When the gas-phase oxidative addition NbCp(CO)3 + Si2H6 → Nb(SiH3)2Cp(CO)3 is calculated with ωB97M-V//ωB97X-D3(BJ), the transmission coefficient κ (Eckart tunneling, highest TS, 100 °C) is 1, the transmission coefficient κ (Eckart tunneling, highest TS, 200 °C) is 1, the transmission coefficient κ (Eckart tunneling, highest TS, 300 °C) is 1 and the transmission coefficient κ (Eckart tunneling, highest TS, 400 °C) is 1.

We ran scalar-relativistic r²SCAN on the H–Cl pair (neutral atoms, isolated) (lowest-lying state found, rV(r)/(Z_1Z_2) in atomic units) (remark: not checked against measurements) and found that its screening function at an interatomic distance of 0.05 Å is 0.720, its screening function at an interatomic distance of 0.07 Å is 0.646, its screening function at an interatomic distance of 0.1 Å is 0.553, its screening function at an interatomic distance of 0.125 Å is 0.488, its screening function at an interatomic distance of 0.15 Å is 0.433 and its screening function at an interatomic distance of 0.2 Å is 0.349.

When the electron-attachment-induced fragmentation of vapor-phase ScCl2 into ScCl⁻ and neutral Cl is calculated with CCSD(T)//ωB97X-D3(BJ) (remark: not checked against measurements), the 0 K thermochemical threshold energy is 3.66 eV.

When [Co(NH3)2(OH)(H2O)3]+ in water (geometry: octahedral, multiplicity: 4) is calculated with B3LYP-D4/C-PCM with no outer waters, the d(O–H) of the most positively charged hydrogen is 0.970 Å, the ZPE is 420.2 kJ/mol and the co-ordination number of the cobalt centre is 6.

When a Ga atom (neighbours O at 1.83, 1.83, 1.91 and 1.92 Å; H at 1.95 Å; nearest metal Ga at 3.04 Å; 1.95 Å from the defect) at interstitial H (charge 0; as H on metal; nearest metals In at 1.9 Å, Ga at 2.0 Å, Zn at 2.4 Å, In at 3.5 Å and Zn at 3.6 Å) in amorphous In-Ga-Zn oxide (In:Ga:Zn = 3:1:1) is calculated with LAK on r²SCAN geometries (remark: a learned potential made the glass; the structure isn't a minimum in HSE06; this form is never the stable one in HSE06), the s-like net spin within the atom's PAW radius is -0.007 electrons, the p-electron spin moment of the atom within its PAW sphere is -0.001 electrons and the d-projected spin population within the atomic PAW sphere is 0.017 electrons.

We ran PBEsol ΔSCF on r²SCAN+rVV10 geometries on a C atom (bonded to H and 2 C; C-C 1.37 to 1.41 Å) of intact adsorbed pyrrole on dried amorphous SiO2, with strained, exposed Si and 1.4 free OH per nm² (coverage 0.69 per nm²) (remark: its lab check passed, but had no case like this; one small patch, and a learned potential made the glass; the surface is metastable, as it has a lower form) and found that its BE(C 1s) relative to E_vac of the surface prior to adsorption (single-line experimental calibration) is 291.40 eV.

When an O atom (bonded to 2 In, 1 Ga and 1 Zn; 3.39 Å from the defect) at an O vacancy holding one H (charge -1; as H on metal; the missing O was bonded to 2 In and 2 Zn; nearest metals Zn at 1.7 Å, Zn at 1.9 Å, In at 2.7 Å, In at 2.7 Å and Ga at 3.2 Å) in amorphous InGaZnO4 quenched at 270 K/ps is calculated with r²SCAN (remark: not checked against measurements; a learned potential made the glass; metals trap two of the electrons, and in HSE06 such forms are almost never as stable as charge +1; includes a lasting rearrangement of the glass; without the cell's charged background, about 0.2 eV higher per unit of positive charge; with the core hole its sign may differ), the initial-state O 1s core-level binding energy shift relative to the O average in the defect-free film is 0.11 eV and the O 1s binding energy shift without final-state effects, relative to the same atom in the absence of the defect is 0.13 eV.

When wurtzite AlN with 12.5% Zn on the cation sublattice compensated by V_N on 4.17% of N sites (fully relaxed, one Al42Zn6N46 SQS, uniform switching through the layered hexagonal (P6_3/mmc) structure) is calculated with r²SCAN, the ½ΔP on switching, c-axis component is 123.4 μC/cm².